With MS-B86bl, we obtain for BaMoF6 [R-3] a magnetic moment per atom of 0.25 μB per atom.

With DFT-HSE06, we obtain for NbCo2Pt [Fm-3m] a magnetic moment per atom of 0.94 μB per atom.

With DFT (LDA), we obtain for ReSn3S6Se2 [Pm] a magnetic moment per atom of 0.04 μB per atom.

Calculations on CeBiTe [P4/nmm] (lattice fixed to that of LaBiTe) with DFT-PBEsol yield a magnetic moment per atom of 0.28 μB per atom.

Calculations on TiMn2Fe5 [I4/mmm] (biaxial ε_∥ = +3%, (001) plane) with DFT-PBEsol (remark: doubtful: it relaxed to a cell whose proportions differ from the given one's by over 8%) yield a magnetic moment per atom of 0.60 μB per atom.

Calculations on Fe4Co3PtB4 [Amm2] with DFT-PBEsol yield a magnetic moment per atom of 0.82 μB per atom.

With DFT-r2SCAN, we obtain for Zn3CuO4 [P-43m] a magnetic moment per atom of 0.12 μB per atom.

Calculations on Ti2Cu3 [I4/mmm] with DFT-PBEsol yield a magnetic moment per atom of 0.14 μB per atom.

Calculations on Fe5Al3 [Cmmm] (uniaxial strain ∥ [001]: -0.75%) with HISS (remark: doubtful: the cells may be in different spin or electronic states, so their differences needn't come from the stated change) yield a magnetic moment per atom of 1.54 μB per atom.

With DFT-r2SCAN, we obtain for Fe14AlSn [Cmmm] a magnetic moment per atom of 2.30 μB per atom.

With DFT-PBE, we obtain for Nb8Co2PdSb4 [I-42m] a magnetic moment per atom of 0.00 μB per atom.

With PBEsol+SOC, we obtain for Sr2RhCoN [P4/mmm] a magnetic moment per atom of 0.30 μB per atom.

With DFT-PBE, we obtain for V8MnAu2Al [Pmmm] a magnetic moment per atom of 0.36 μB per atom.

With DFT-r2SCAN, we obtain for FeAg3F7 [Cmmm] (+3.6% shear strain between [100] and [001]) a magnetic moment per atom of 0.36 μB per atom.

Calculations on ScFeAl2 [Cmcm] (spins alternating (001) planes) with DFT-PBEsol yield a magnetic moment per atom of 0.00 μB per atom.

Calculations on DySH [P-6m2] with DFT-r2SCAN yield a magnetic moment per atom of 1.67 μB per atom.